Calculated properties

Heusler GeLiNi2 by PBE => B_0 133 GPa
Ba3O8TiW in R3m by r2SCAN => calculated energy gap 3.87 eV
Na2AuBi in Cmcm by r2SCAN+rVV10 => net magnetization 0.00 μ_B/atom
niobium(IV) oxide (NbO2) in I41/a by r2SCAN => net magnetization 0.00 μ_B/atom
CaO2 in I4/mmm by r2SCAN => calculated density 3.33 g/cm3, energy relative to competing phases 76 meV/atom, E_coh per atom 4.67 eV atom⁻¹ [measured: density 3.23 g/cm³]
As2CaRu2 in I4/mmm by r2SCAN => calculated density 7.19 g/cm3, energy relative to competing phases -85 meV/atom, E_coh per atom 4.82 eV atom⁻¹, electronic density of states at the Fermi level N(E_F) 0.27 per eV per atom
Mg2O6RuSc in P-1 by r2SCAN => net magnetization 0.00 μ_B/atom
BiI6Li2Lu in P21/m by r2SCAN+D4 => calculated density 5.33 g/cm3, energy relative to competing phases 55 meV/atom
BeLiNi2 in Fm-3m by r2SCAN => formation energy from the elements -0.14 eV atom⁻¹
lutetium scandium oxide (LuScO3) in R-3 by r2SCAN => net magnetization 0.00 μ_B/atom
Li2BaPbF6 in R3 by PBEsol => volume 12.3 Å3/atom
F7KMgNi in C2/m by r2SCAN => formation energy from the elements -2.66 eV atom⁻¹
Cr2MgTe4 in Fd-3m by PBE => formation energy from the elements -0.37 eV atom⁻¹
GaIrLi2 in R-3m by r2SCAN => net magnetization 0.00 μ_B/atom
HfSeTe in P3m1 by HSE06 => calculated energy gap 0.43 eV
Cl3H4NV in P-3 by r2SCAN+rVV10 => calculated density 2.35 g/cm3, energy relative to competing phases -9 meV/atom, E_coh per atom 3.63 eV atom⁻¹